At the HSE level, a cadmium atom occupying a zinc lattice site in cubic S3SeZn4 (P-43m, No. 215) (an ordered alloy) (remark: this charge state isn't settled) shows a shortest Cd–S bond length, q = 0 of 2.49 Å and a Cd off-site displacement, q = 0 of 0.00 Å.